First-principles data

compound, symmetry, functional, energy of mixing from LaYNb2O8 and LaYTa2O8 in the C2 structure [meV/atom]
monoclinic LaYTaNbO8, C2, PBE, 0.996